Calculated properties

r²SCAN+rVV10 gives the reaction O-AlMe2* + OH → O-AlMe(OH)* + Me (ligand's substitution by a radical; following O-H* + AlMe3 → O-AlMe2* + CH4; the grafted Al is bonded to one O and one OH of the surface) on α-cristobalite SiO₂(101) with a single-silanol density of 4.9 nm⁻² (calculated in a cell of 1.63 square nanometers) (remark: not checked against measurements) a transition-state energy (relative to the separated reactants) of -2.16 eV, a reverse barrier (from an intermediate) of 0.41 eV and an overall barrier (largest rise from any state to a later one, desorption included) of 0.21 eV. optB88-vdW//r²SCAN+rVV10 predicts that the reaction [C5H9O2]* + HfCp(NMe2)3 → NMe2* + [C5H9O2]Hf(C5H5)(NMe2)2* (HfCp(NMe2)3 = (cyclopentadienyl)tris(dimethylamido)hafnium) at a full inhibitor layer of pivalic acid (bound by tBuCOOH → C5H9O2* + ½ H2; 3.8 per nm²) on bare Ru(0001) (1.57 nm² cell) (remark: not checked against measurements; from a constrained structure, not a true saddle; its electronic state is in doubt) has a transition-state energy (relative to the separated reactants) of 3.72 eV and an activation barrier (from the adsorbed state) of 4.55 eV. HSE06-D3(BJ)//r²SCAN+rVV10 gives the reaction [C4H9O3P]H* + MoOCl4 → [C4H9O3P]MoOCl3* + HCl at a full inhibitor layer of butylphosphonic acid (bound by BuPO3H2 + OH* → PC4H10O3* + H2O; 5.4 per nm²) on amorphous Al2O3 with 7.2 OH per nm² (1.11 nm² cell) (remark: not checked against measurements; from a constrained structure, not a true saddle; one patch of a glass that a learned potential made; the reference layer relaxed to a lower form; the slab has a lower form; the true top may be higher) a transition-state energy (relative to the separated reactants) of 1.00 eV and an activation barrier (from the adsorbed state) of 1.58 eV. optB88-vdW//r²SCAN+rVV10 gives the reaction Mo(cht)(CO)3 → Mo(cht)(CO)2* + CO* (Mo(cht)(CO)3 = tricarbonyl(cycloheptatriene)molybdenum) at a full inhibitor layer of acetic acid (bound by AcOH → C2H3O2* + ½ H2; 7.4 per nm²) on pristine W(110) (cell footprint 1.48 nm²) (remark: not checked against measurements; from a constrained structure, not a true saddle) a transition-state energy (relative to the separated reactants) of 5.83 eV, an activation barrier (from the adsorbed state) of 6.61 eV and a shift of the transition-state energy by the inhibitor (inhibited less uninhibited surface, each at its best site) of 10.65 eV.